Computed values

methyl-functionalized amorphous SiO2 (model of SiOCH) with 2.8 Si-CH3/nm² and 1.4 OH/nm², reaction [C2H3O2]* + Ta(NMe2)5 → NMe2* + [C2H3O2]Ta(NMe2)4 (Ta(NMe2)5 = pentakis(dimethylamido)tantalum) at a full inhibitor layer of acetic acid (bound by AcOH + OH* → C2H3O2* + H2O; 0.7 per nm²), in-plane cell area 1.45 nm² / HSE06-D3(BJ)//r²SCAN+rVV10 (remark: not checked against measurements; one patch of a glass that a learned potential made; the slab may have a lower form) / ΔE‡ relative to the separated reactants 1.50 eV / reaction barrier from the adsorbed state 2.27 eV / ΔE_r for forming the adsorbed products from the non-interacting reactants -1.72 eV / reaction energy from the separated reactants to the separated products -0.75 eV